DFT results

amorphous In-Ga-Zn-O (In:Ga:Zn = 5:1:3), O atom (of a hydroxyl; neighbours Ga at 1.87 Å (which has 4 O), In at 2.18 Å (5 O); H at 0.990 Å; 0.99 Å from the defect) at interstitial H (charge +1; as a hydroxyl; nearest metals In at 2.5 Å, Ga at 2.5 Å, Zn at 2.9 Å, In at 2.9 Å and In at 3.1 Å), 1 eV broadening, energy scale calibrated to ZnO's measured peak
functional: LAK with a full core hole on r2SCAN geometries
remark: not checked against measurements; a learned potential made the glass; includes a lasting rearrangement of the glass
absolute height of the 1st of 3 peaks in the oxygen K-edge absorption spectrum: 1.15 Mb
X-ray absorption cross-section σ at the 2nd of 3 O K-edge peaks: 0.93 Mb
O K-edge XAS peak height (absolute cross section, 3rd of 3 peaks): 0.53 Mb

rocksalt magnesium oxide, scandium–hydrogen defect pair (Sc_Mg–H_i), charge +1, spin 1/2, about C3v symmetry, nucleus: H with 4 O at 1.74 to 1.98 Å, 3 Mg at 1.88 Å and 1 Sc at 1.93 Å, part of the defect and with the most spin
functional: HSE06
remark: this charge is never the stable one
¹H principal hyperfine coupling constant (smallest in magnitude): 1066 MHz
¹H hyperfine parameter A_2 (principal values ordered by magnitude): 1066 MHz
¹H HFC A_zz (principal value of largest magnitude): 1073 MHz

SiH3CH3 adsorbed on Si-terminated tetragonal MoSi2(112) precovered with 16.9 Si per nm², 1.24 nm² cell
functional: r2SCAN+rVV10//rev-vdW-DF2
remark: the same calculation in rev-vdW-DF2 missed its lab check on clean surfaces; the surface itself rearranges; the layer rearranges into a lower form than its reference; the layer has a lower arrangement that the search missed
adsorbate binding energy (negative = attractive): -0.37 eV
change in E_ads with respect to the pristine surface (positive = less strongly bound): -0.06 eV

Ta on the Si site at the (131) twin boundary in C54 TiSi2, one solute atom per 0.73 nm², with a the shortest axis and c the longest
functional: PBEsol
remark: not checked against measurements
Rice-Wang ΔW_sep per solute, no solute migration to a better surface site after cleavage (< 0 embrittling): 0.22 eV

single Pd atom on free-standing 1L 1H-MoS2 with one S vacancy in the upper face at ε = +6% (biaxial tension), where it lands from above, in a periodic sheet of 80 atoms
functional: r2SCAN+rVV10
highest occupied level relative to vacuum on the atom side: -5.66 eV
E_LUMO − E_vac (atom side): -5.18 eV

α-cristobalite SiO2(101) with 4.9 F per nm², ligand transfer F* + B(CH3)3 → CH3* + BF(CH3)2, which hands CH3 to a top Si atom (originally bonded to 3 O and 1 F), 1.63 nm² cell
functional: RPBE//r2SCAN+rVV10
remark: r2SCAN+rVV10 missed its lab check on barriers
ΔE‡ relative to the adsorbed state: 2.04 eV
energy of the transition state relative to the isolated reactants: 2.28 eV
E_TS − E_products(ads): 2.35 eV
overall activation barrier including product desorption (maximum energy increase from any state to a subsequent one): 2.28 eV

clean diamond(100)-(2×1) surface with symmetric dimers, C atom (in C5H7O2; bonded to 2 O and 2 C) of reacted acetylacetone (enol) (split into C5H7O2 (on C) and H (on C)), coverage 0.99 per nm²
functional: r2SCAN on r2SCAN+rVV10 geometries
remark: other products may be lower
ground-state QTAIM charge of C: 0.95 e
Bader charge on core-ionised C, counting the hole's positive charge: -0.10 e
adsorbate Bader electron gain in the core-hole state (overstates charge transfer): 0.37

bare (111) face of Cu2O, Cl atom (bonded to Cu of the surface) of reacted SiCl4 (split into Cl3Si (on Cu and O) and Cl (on Cu)), coverage 0.81 per nm²
functional: HSE06 ΔSCF on r2SCAN+rVV10 geometries
remark: not checked against measurements; another termination may be more stable; the surface is metastable, as it has a lower form; includes a rearrangement of the slab; other products may be lower
Cl 2p3/2 BE shift (reference: Cl attached to Si in SiCl4 vapor): -3.67 eV

reaction Al(N(CH3)2)3* → Al(N(CH3)2)2* + N(CH3)2* on Al-terminated θ-CuAl2(001) precovered with 2.2 hfac per nm², 1.83 nm² cell, hfac: hexafluoroacetylacetonate
functional: harmonic transition-state theory on RPBE//rev-vdW-DF2
remark: the surface itself rearranges; the layer rearranges into a higher form than its reference, and a lower one may exist; the layer has a lower arrangement that the search missed; the search may have missed a lower arrangement of the layer; may be too fast, as any rise to the separated fragments isn't counted; the reactant is unbound in this method, so this means little
log10 k_f(200 °C) in s⁻¹: -6.6
log10 k_f(300 °C) in s⁻¹: -3.3
log10 k_f(400 °C) in s⁻¹: -1.0

interstitial H near the interface of HfO2/SiO2 on Si0.75Ge0.25(001) strained to Si, 1.4 Å into the amorphous SiO2 from interface 1, the upper (001) face of Si0.75Ge0.25 against SiO2, bonded to 2 Si at charge +1, bonded to 1 Si at charge -1
functional: HSE06
remark: one site in one model; its rebonding leaves an atom further out short of a bond
net spin polarization N↑ − N↓ in charge state -1: 0.00 Bohr magnetons
d(H–Si), shortest bond of the H atom, q = -1: 1.499 Å
atomic charge of H in the intrinsic atomic orbital basis, charge state -1: -0.19 e

cleavage of the Ge-H bond of GeH2(SiH3)-H (a cluster model of SiGe) by HF2⁻ with NH4⁺ in aqueous solution, 3 further explicit waters, etchant at 1 mol/L, its parts already together, direct path with no adduct
functional: ωB97M-V/SMD//B3LYP-D4
remark: this method missed its lab check; ωB97M-V's barriers for Ge and SiGe are far above those from measured etch rates
contribution of the gas-phase electronic energy to Δ‡G at T = 25 °C: 71.9 kJ mol⁻¹
continuum solvation contribution to ΔG‡ at 25 °C: 10.7 kJ mol⁻¹
zero-point energy contribution to the Gibbs free energy of activation at 25 °C: 0.6 kJ mol⁻¹
thermal contribution to the activation enthalpy (excluding zero-point energy) at 25 °C: 1.0 kJ mol⁻¹
-TΔS term in the Gibbs free energy barrier at 25 °C: 47.2 kJ mol⁻¹

HBr adsorption on GaN(0001) with F coverage of three quarters relative to the top Ga atoms, coverage 0.95 per nm², reacted: split into Br (on Ga) and H (on F), 1 Br-H bond opened
functional: rev-vdW-DF2//r2SCAN+rVV10
remark: not checked against measurements; the slab has an unscreened polarization field
reactive adsorption energy relative to the gas-phase molecule (negative = exothermic): -1.63 eV

diamond cubic Si (Fd-3m), Bi on Si's site next to interstitial C, net spin 1 μB at charge 0 and 0 μB at charge -1
functional: r2SCAN
remark: such values missed their lab check
free-to-bound emission linewidth at 0 K (electron capture in charge state 0): 0.10 eV
emission FWHM at 0 K for hole capture in charge state -1: 0.11 eV

molybdenum disulfide (MoS2), knocked-on sulfur atom, 2H polytype, bonded to 3 Mo, 150-atom cell at 0 K, at r2SCAN+rVV10's lattice, kicked along [0.7 0.3 -1 0.48], 31° from pointing at a bonded neighbour, on a line that passes 0.8 Å from the S atom 4.4 Å ahead
functional: r2SCAN molecular dynamics
remark: not checked against measurements
displacement threshold T_d for residual damage of any type: 49.1 eV
threshold displacement energy for Frenkel pair formation (not necessarily involving the struck atom): 49.1 eV

the aqueous oxidation of the Si-H bond of SiH(NH2)2-H (a cluster model of hydrogen-rich nitride or polysilazane) by H2O2, 3 further explicit waters, etchant at 1 mol/L, multistep oxidation
functional: B3LYP-D4/C-PCM
remark: this method missed its lab check
Gibbs energy change at 25 °C on going from the structure at the foot of the ωB97M-V barrier to the one at its top: 57.3 kJ mol⁻¹

Si-O bond breaking by aqueous HF/HCl etchant in the Si(OSiH3)(CH3)2-OSiH3 cluster model of low-k carbon-doped oxide, 3 further explicit waters, etchant at 1 mol/L, its parts already together, an alternative to the lowest path found, direct path with no adduct
functional: LC-ωPBE-D3(BJ)/SMD//B3LYP-D4
remark: this method missed its lab check
ΔG‡(25 °C, largest rise from reactants or any earlier minimum): 81.6 kJ mol⁻¹